Within HSE06+D3(BJ), Sn3S4Te2 [No. 156] is found to have a theoretical VBM–CBM gap of 0.00 eV. dinickel silicide [No. 62] (-1% strain applied along the [010] axis) was studied in HSE06, where its theoretical VBM–CBM gap equals 0.00 eV. Experiment gives unstrained Ni2Si (Pnma) a band gap of 0 eV (metallic, no gap).